DFT results

Compound & Space group & Case & Theory & Remark & Result \\
\hline
Fe2PdNi2 & P4/mbm & - & MACE-MPA-0 (machine-learned potential) & without LO-TO splitting & highest-frequency Γ mode without LO–TO splitting 313 1/cm \\
Cu3Sn & No. 194 & Ta_Cu, 1 of 18 replaced & PBEsol & doubtful & substitution energy 1.27 eV \\
MgSn2 & No. 12 & - & PBEsol & - & a 10.50 angstrom; lattice parameter b 3.275 angstrom; length of lattice vector c 9.482 angstrom; theoretical density 5.902 g/cc; average nearest-neighbor distance ⟨dNN⟩ 3.056 angstrom; interaxial angle β in the conventional cell 115.4 deg \\
GaBNP & - & Vac_N^0 in a sheet, simulation box of 32 atoms & PBEsol & - & total spin magnetic moment of the cell 1 μ_B; largest on-site spin moment 0.286 μ_B \\